Crystal; Symmetry; System; Functional; Remark; Result
h-BN; P63/mmc; Be on B's site next to N on B's site, at the measured lattice, charge 0, spin 1/2, about Cs symmetry, nucleus: N with 3 B at 1.43 to 1.44 Å, 2.89 Å from the atom with the most spin; r²SCAN on HSE06 geometries; the sign means little, as η is near 1; ¹⁴N quadrupole coupling constant e²qQ/h -0.24 MHz
wurtzite GaN; P6_3mc, No. 186; complex of a magnesium-for-gallium substitution and the fluorine interstitial, charge -1, spin 1/2, about Cs symmetry, nucleus: N with 4 Ga at 1.94 to 1.96 Å, 2.77 Å from the atom with the most spin; r²SCAN on HSE06 geometries; -; "¹⁴N quadrupole coupling constant e²qQ/h 0.19 MHz; local spin population from Voronoi analysis 0.080 electrons"
2H-AlN; -; complex of a boron-for-aluminum substitution and a boron-for-aluminum substitution, charge +1, spin 1/2, about C1 symmetry, nucleus: N with 4 Al at 1.87 to 1.90 Å, 2.92 Å from the atom with the most spin; r²SCAN on HSE06 geometries; -; "¹⁴N quadrupole coupling constant e²qQ/h 0.10 MHz; local spin population from Voronoi analysis 0.028 electrons"
Si2N2O; Cmc21; N on O's site next to N on O's site, charge -1, spin 1/2, about Cs symmetry, nucleus: N with 2 Si at 1.62 Å, part of the defect, 4.02 Å from the atom with the most spin; r²SCAN on HSE06 geometries; this charge is never the stable one; "¹⁴N quadrupole coupling constant e²qQ/h 0.64 MHz; local spin population from Voronoi analysis 0.026 electrons"